{"compound": "Y3Mg3PtCuAu", "space_group": "P-6", "method": "r2SCAN", "bare Drude plasma energy [eV]": 3.97, "lowest unscreened intraband plasma energy over electric-field directions [eV]": 3.37, "position of the lowest plasmon resonance [eV]": 12.45, "−Re(ε)/Im(ε) at a wavelength of 633 nm": 0.48, "percentage of solar radiation absorbed by an opaque slab [%]": 35, "visible transmittance T_vis at a film thickness of 10 nm [%]": 28}
{"compound": "Al12AuY4", "space_group": "Im-3m", "method": "r2SCAN", "bare Drude plasma energy [eV]": 3.56, "position of the lowest plasmon resonance [eV]": 14.66, "−Re(ε)/Im(ε) at a wavelength of 633 nm": 0.00, "percentage of solar radiation absorbed by an opaque slab [%]": 37, "visible transmittance T_vis at a film thickness of 10 nm [%]": 15, "mean interband ε″ (800–2500 nm)": 42}
{"compound": "CrMo5W4", "space_group": "P4/mmm", "method": "r2SCAN", "bare Drude plasma energy [eV]": 6.90, "lowest unscreened intraband plasma energy over electric-field directions [eV]": 6.72, "position of the lowest plasmon resonance [eV]": 15.65, "percentage of solar radiation absorbed by an opaque slab [%]": 36, "visible transmittance T_vis at a film thickness of 10 nm [%]": 15, "width of the hyperbolic region [eV]": 0.00}
{"compound": "Pt5La2B", "space_group": "I4mm", "method": "r2SCAN", "bare Drude plasma energy [eV]": 4.18, "lowest unscreened intraband plasma energy over electric-field directions [eV]": 2.47, "position of the lowest plasmon resonance [eV]": 11.93, "percentage of solar radiation absorbed by an opaque slab [%]": 45, "visible transmittance T_vis at a film thickness of 10 nm [%]": 24, "width of the hyperbolic region [eV]": 0.15}
{"compound": "Zr3RuCu2", "space_group": "P-3m1", "method": "r2SCAN", "bare Drude plasma energy [eV]": 4.09, "lowest unscreened intraband plasma energy over electric-field directions [eV]": 3.98, "position of the lowest plasmon resonance [eV]": 13.52, "−Re(ε)/Im(ε) at a wavelength of 633 nm": 0.27, "percentage of solar radiation absorbed by an opaque slab [%]": 40, "visible transmittance T_vis at a film thickness of 10 nm [%]": 27}
{"compound": "Ga3PtY2", "space_group": "Cm", "method": "r2SCAN", "bare Drude plasma energy [eV]": 3.42, "lowest unscreened intraband plasma energy over electric-field directions [eV]": 2.79, "position of the lowest plasmon resonance [eV]": 14.15, "−Re(ε)/Im(ε) at a wavelength of 633 nm": 0.08, "percentage of solar radiation absorbed by an opaque slab [%]": 45, "visible transmittance T_vis at a film thickness of 10 nm [%]": 27}
{"compound": "Hf5S8", "space_group": "R-3m", "method": "r2SCAN", "bare Drude plasma energy [eV]": 3.99, "lowest unscreened intraband plasma energy over electric-field directions [eV]": 3.76, "position of the lowest plasmon resonance [eV]": 20.66, "−Re(ε)/Im(ε) at a wavelength of 633 nm": 0.21, "percentage of solar radiation absorbed by an opaque slab [%]": 57, "visible transmittance T_vis at a film thickness of 10 nm [%]": 76}
{"compound": "Te2Se", "space_group": "P-3m1", "method": "r²SCAN+rVV10", "bare Drude plasma energy [eV]": 4.30, "position of the lowest plasmon resonance [eV]": 5.87, "−Re(ε)/Im(ε) at a wavelength of 633 nm": 5.4, "percentage of solar radiation absorbed by an opaque slab [%]": 6, "visible transmittance T_vis at a film thickness of 10 nm [%]": 20, "width of the hyperbolic region [eV]": 0.28}
{"compound": "SnIn3Pt2Ca2", "space_group": "Cm", "method": "r2SCAN", "bare Drude plasma energy [eV]": 4.59, "lowest unscreened intraband plasma energy over electric-field directions [eV]": 4.14, "position of the lowest plasmon resonance [eV]": 12.24, "−Re(ε)/Im(ε) at a wavelength of 633 nm": 0.07, "percentage of solar radiation absorbed by an opaque slab [%]": 42, "visible transmittance T_vis at a film thickness of 10 nm [%]": 28}
{"compound": "AuGeTe3", "space_group": "C2/m", "method": "r²SCAN+rVV10", "bare Drude plasma energy [eV]": 2.50, "lowest unscreened intraband plasma energy over electric-field directions [eV]": 1.12, "position of the lowest plasmon resonance [eV]": 16.04, "percentage of solar radiation absorbed by an opaque slab [%]": 57, "visible transmittance T_vis at a film thickness of 10 nm [%]": 35, "width of the hyperbolic region [eV]": 0.12}
{"compound": "AuTi2HfC", "space_group": "P4/mmm", "method": "r2SCAN", "bare Drude plasma energy [eV]": 2.76, "lowest unscreened intraband plasma energy over electric-field directions [eV]": 2.51, "position of the lowest plasmon resonance [eV]": 13.69, "percentage of solar radiation absorbed by an opaque slab [%]": 50, "visible transmittance T_vis at a film thickness of 10 nm [%]": 22, "width of the hyperbolic region [eV]": 0.00}
{"compound": "In2TiSc", "space_group": "P4/mmm", "method": "r2SCAN", "bare Drude plasma energy [eV]": 3.67, "lowest unscreened intraband plasma energy over electric-field directions [eV]": 1.81, "position of the lowest plasmon resonance [eV]": 13.13, "percentage of solar radiation absorbed by an opaque slab [%]": 48, "visible transmittance T_vis at a film thickness of 10 nm [%]": 26, "width of the hyperbolic region [eV]": 0.00}
{"compound": "InOs2Pa2", "space_group": "P4/mbm", "method": "r2SCAN", "bare Drude plasma energy [eV]": 3.30, "lowest unscreened intraband plasma energy over electric-field directions [eV]": 3.00, "position of the lowest plasmon resonance [eV]": 16.22, "−Re(ε)/Im(ε) at a wavelength of 633 nm": 0.16, "percentage of solar radiation absorbed by an opaque slab [%]": 36, "visible transmittance T_vis at a film thickness of 10 nm [%]": 15}
{"compound": "AuCu2Mg", "space_group": "Pmmn", "method": "r2SCAN", "bare Drude plasma energy [eV]": 7.59, "lowest unscreened intraband plasma energy over electric-field directions [eV]": 7.15, "−Re(ε)/Im(ε) at a wavelength of 633 nm": 1.6, "percentage of solar radiation absorbed by an opaque slab [%]": 20, "visible transmittance T_vis at a film thickness of 10 nm [%]": 38, "width of the hyperbolic region [eV]": 0.00}
{"compound": "ordered Ba0.8Sr0.2Mg", "space_group": "P4/mmm", "method": "r2SCAN", "bare Drude plasma energy [eV]": 3.57, "lowest unscreened intraband plasma energy over electric-field directions [eV]": 3.18, "position of the lowest plasmon resonance [eV]": 8.56, "−Re(ε)/Im(ε) at a wavelength of 633 nm": 0.14, "percentage of solar radiation absorbed by an opaque slab [%]": 40, "visible transmittance T_vis at a film thickness of 10 nm [%]": 35}
{"compound": "Nb5Ge2Sb", "space_group": "I4/mcm", "method": "r2SCAN", "bare Drude plasma energy [eV]": 4.22, "lowest unscreened intraband plasma energy over electric-field directions [eV]": 4.01, "position of the lowest plasmon resonance [eV]": 19.83, "percentage of solar radiation absorbed by an opaque slab [%]": 42, "visible transmittance T_vis at a film thickness of 10 nm [%]": 26, "width of the hyperbolic region [eV]": 0.00}